DFT results

DFT-HSE06 run on tungsten on gallium's site with extra hydrogen near the interface of amorphous SiO₂ on amorphous InGaZnO₄, model 2, 2.5 Å into the amorphous InGaZnO4 from interface 1 (remark: one site in one model; the passivant doesn't stay bonded at the defect; its depth differs with its charge) finished: spin-only total magnetic moment of the supercell, charge state +4 = 0.00 Bohr magnetons
DFT-HSE06 run on C dangling bond (backed by three C, a C on a Si site of the top layer) with N in place of the C near the interface of SiO2 on the polar faces of 4H-SiC (model 4), 1.1 Å into the 4H-SiC from interface 1, the Si face, (0001), of 4H-SiC against SiO2 (remark: one site in one model) finished: spin-only total magnetic moment of the supercell, charge state -2 = 0.00 Bohr magnetons, shortest interatomic distance from the N atom to a bonded neighbour, C, charge state -2 = 1.533 Å, IAO charge of the N atom, charge state -2 = -0.61 e